Computed values

Q: What does PBEsol give for AgCo4NbTi2 (P2/m)?
A: The density is 8.505 g/cm³, the mean distance to the nearest neighbour is 2.459 Å, the lattice constant a is 7.247 Å, the lattice constant b is 4.194 Å, the lattice constant c is 7.248 Å and the β of the conventional cell is 109.4 °.

Q: What does PBEsol give for Ga6InTl3Mg6 (C2)?
A: The density is 6.403 g/cm³, the mean distance to the nearest neighbour is 2.954 Å, the lattice constant a is 6.185 Å, the lattice constant b is 17.61 Å, the lattice constant c is 6.156 Å and the β of the conventional cell is 91.83 °.

Task: estimate the r2SCAN result for Mn4NiCo3 (Im-3m).
Answer: density 8.052 g/cm³, mean distance to the nearest neighbour 2.480 Å, lattice constant a 5.726 Å, mean distance from Ni to its 8 nearest neighbours 2.480 Å and mean distance from Co to its 8 nearest neighbours 2.480 Å

Task: estimate the HSE06 result for Al2Ga2B2As5P (C2).
Answer: density 4.493 g/cm³, mean distance to the nearest neighbour 2.262 Å, lattice constant a 5.281 Å, lattice constant b 16.45 Å, lattice constant c 5.281 Å and β of the conventional cell 90.48 °

Q: What does HSE06 give for RbGeH3 (P21/m)?
A: The density is 2.748 g/cm³, the mean distance to the nearest neighbour is 1.891 Å, the lattice constant a is 5.005 Å, the lattice constant b is 5.659 Å, the lattice constant c is 7.301 Å and the β of the conventional cell is 109.7 °.

Q: What does r2SCAN give for AlCuPtPd (Fmmm)?
A: The density is 11.92 g/cm³, the mean distance to the nearest neighbour is 2.618 Å, the lattice constant a is 5.759 Å, the lattice constant b is 6.664 Å, the lattice constant c is 11.38 Å and the mean distance from Pt to its 12 nearest neighbours is 2.702 Å.

Task: estimate the PBEsol result for LiCd2GaSe4 (I-42m).
Answer: density 4.996 g/cm³, mean distance to the nearest neighbour 2.492 Å, lattice constant a 5.987 Å, lattice constant c 11.45 Å and mean distance from Se to its 4 nearest neighbours 2.558 Å

Q: What does rVV10 give for Nb4TeSe3S4 (Pm)?
A: The density is 5.453 g/cm³, the mean distance to the nearest neighbour is 2.582 Å, the lattice constant a is 6.000 Å, the lattice constant b is 3.424 Å, the lattice constant c is 12.98 Å and the β of the conventional cell is 99.13 °.

Task: estimate the r2SCAN result for Mo12Co3Ir (Fm-3).
Answer: density 10.70 g/cm³, mean distance to the nearest neighbour 2.516 Å, lattice constant a 9.810 Å, mean distance from Ir to its 12 nearest neighbours 2.774 Å and mean distance from Co to its 12 nearest neighbours 2.731 Å

Q: What does HSE06+D3 give for ordered Si0.25Ge0.75S (C2)?
A: The density is 2.966 g/cm³, the mean distance to the nearest neighbour is 2.193 Å, the lattice constant a is 5.307 Å, the lattice constant b is 15.14 Å, the lattice constant c is 5.307 Å and the β of the conventional cell is 100.7 °.

Task: estimate the r2SCAN result for InCoY2 (Cmcm).
Answer: density 6.133 g/cm³, mean distance to the nearest neighbour 2.672 Å, lattice constant a 3.668 Å, lattice constant b 14.82 Å, lattice constant c 7.005 Å and mean distance from Y to its 2 nearest neighbours 2.653 Å

Task: estimate the r2SCAN result for PtNi3Nb4 (Fmm2).
Answer: density 10.49 g/cm³, mean distance to the nearest neighbour 2.681 Å, lattice constant a 5.418 Å, lattice constant b 8.927 Å, lattice constant c 9.723 Å and mean distance from Pt to its 12 nearest neighbours 2.747 Å

Task: estimate the r2SCAN result for TlHg2CsSe4 (I222).
Answer: density 6.191 g/cm³, mean distance to the nearest neighbour 2.661 Å, lattice constant a 6.986 Å, lattice constant b 8.589 Å, lattice constant c 9.426 Å and mean distance from Se to its 2 nearest neighbours 2.583 Å

Q: What does r2SCAN give for Hf2VGe2 (P4/mbm)?
A: The density is 10.70 g/cm³, the mean distance to the nearest neighbour is 2.594 Å, the lattice constant a is 6.713 Å, the lattice constant c is 3.809 Å and the mean distance from V to its 4 nearest neighbours is 2.620 Å.

Q: What does r2SCAN give for Hg3ZnCu2B2Se8 (C2)?
A: The density is 6.914 g/cm³, the mean distance to the nearest neighbour is 2.257 Å, the lattice constant a is 8.095 Å, the lattice constant b is 10.61 Å, the lattice constant c is 8.099 Å and the β of the conventional cell is 90.04 °.

Q: What does PBEsol give for Mn4PtPd2Co2 (C2/m)?
A: The density is 10.56 g/cm³, the lattice constant a is 10.67 Å, the lattice constant b is 3.836 Å, the lattice constant c is 5.942 Å, the β of the conventional cell is 105.4 ° and the mean distance from Pd to its 12 nearest neighbours is 2.671 Å.

Task: estimate the HSE06 result for Ge2Mg2Se2STe (Cm).
Answer: density 4.682 g/cm³, mean distance to the nearest neighbour 2.594 Å, lattice constant a 13.41 Å, lattice constant b 3.943 Å, lattice constant c 6.924 Å and β of the conventional cell 97.76 °

Q: What does r2SCAN give for InAl3Sc8Se4 (R-3m)?
A: The density is 4.206 g/cm³, the mean distance to the nearest neighbour is 2.753 Å, the lattice constant a is 7.307 Å, the lattice constant c is 22.32 Å, the mean distance from In to its 6 nearest neighbours is 2.943 Å and the mean distance from Al to its 6 nearest neighbours is 2.910 Å.

Q: What does HSE06 give for ordered Ba0.2Ca0.8Se (C2/m)?
A: The density is 4.070 g/cm³, the mean distance to the nearest neighbour is 2.969 Å, the lattice constant a is 14.28 Å, the lattice constant b is 4.297 Å, the lattice constant c is 10.58 Å and the β of the conventional cell is 119.5 °.

Q: What does HSE06+D3 give for GaInAl4Se6 (Cm)?
A: The density is 4.074 g/cm³, the mean distance to the nearest neighbour is 2.443 Å, the lattice constant a is 19.67 Å, the lattice constant b is 3.782 Å, the lattice constant c is 8.679 Å and the β of the conventional cell is 104.7 °.

Task: estimate the PBEsol result for Ba4Cu4Co2O4SeS3 (Amm2).
Answer: density 6.446 g/cm³, mean distance to the nearest neighbour 2.300 Å, lattice constant a 5.475 Å, lattice constant b 5.475 Å, lattice constant c 19.95 Å and mean distance from S to its 4 nearest neighbours 2.355 Å

Q: What does r2SCAN+rVV10 give for Bi2PbTe2Se2 (P2/m)?
A: The density is 7.669 g/cm³, the mean distance to the nearest neighbour is 3.003 Å, the lattice constant a is 7.445 Å, the lattice constant b is 4.327 Å, the lattice constant c is 14.24 Å and the β of the conventional cell is 101.4 °.

Task: estimate the rVV10 result for Pb5SnSe8 (C2/m).
Answer: density 6.892 g/cm³, mean distance to the nearest neighbour 2.881 Å, lattice constant a 26.03 Å, lattice constant b 4.494 Å, lattice constant c 7.593 Å and β of the conventional cell 104.2 °

Task: estimate the PBEsol result for BiGdS3 (Cm).
Answer: density 5.398 g/cm³, mean distance to the nearest neighbour 2.605 Å, lattice constant a 10.39 Å, lattice constant b 10.16 Å, lattice constant c 5.391 Å and β of the conventional cell 91.54 °

Q: What does PBEsol give for HgZnCd2Se2Te2 (Cm)?
A: The density is 6.320 g/cm³, the mean distance to the nearest neighbour is 2.630 Å, the lattice constant a is 28.86 Å, the lattice constant b is 4.359 Å, the lattice constant c is 7.585 Å and the β of the conventional cell is 95.29 °.

Q: What does r2SCAN give for Ta4Ti3HfSi4 (Amm2)?
A: The density is 9.498 g/cm³, the mean distance to the nearest neighbour is 2.641 Å, the lattice constant a is 5.341 Å, the lattice constant b is 5.340 Å, the lattice constant c is 14.20 Å and the mean distance from Ti to its 5 nearest neighbours is 2.703 Å.

Q: What does r2SCAN give for Ba3PdPt2Mn3Ga3 (Cm)?
A: The density is 7.121 g/cm³, the mean distance to the nearest neighbour is 2.744 Å, the lattice constant a is 7.752 Å, the lattice constant b is 13.42 Å, the lattice constant c is 6.303 Å and the β of the conventional cell is 114.2 °.

Task: estimate the PBEsol result for ZrKRbCl6 (I-4).
Answer: density 2.768 g/cm³, mean distance to the nearest neighbour 2.646 Å, lattice constant a 7.045 Å, lattice constant c 10.36 Å, mean distance from K to its 8 nearest neighbours 3.388 Å and mean distance from Rb to its 8 nearest neighbours 3.435 Å

Q: What does r2SCAN give for Cu4LuYO8 (I-4)?
A: The density is 7.153 g/cm³, the mean distance to the nearest neighbour is 1.944 Å, the lattice constant a is 5.607 Å, the lattice constant c is 9.540 Å, the mean distance from Lu to its 8 nearest neighbours is 2.339 Å and the mean distance from Y to its 8 nearest neighbours is 2.372 Å.

Task: estimate the PBEsol result for Sn4AuAg5Sb4 (P-1) (remark: doubtful: the cells may differ in a second way, such as a distortion that only some of them made, so their differences needn't come from the stated change).
Answer: density 8.601 g/cm³, mean distance to the nearest neighbour 2.781 Å, lattice constant a 6.819 Å, lattice constant b 6.868 Å and lattice constant c 7.792 Å

Q: What does r2SCAN give for Cr3VNb2W2C6 (Pm)?
A: The density is 9.465 g/cm³, the mean distance to the nearest neighbour is 2.046 Å, the lattice constant a is 5.147 Å, the lattice constant b is 2.968 Å, the lattice constant c is 9.693 Å and the β of the conventional cell is 99.48 °.

Task: estimate the r2SCAN+D3(BJ) result for AuAgRuO5 (Imm2).
Answer: density 6.994 g/cm³, mean distance to the nearest neighbour 1.908 Å, mean distance from Ag to its 4 nearest neighbours 2.354 Å and mean distance from Au to its 4 nearest neighbours 2.027 Å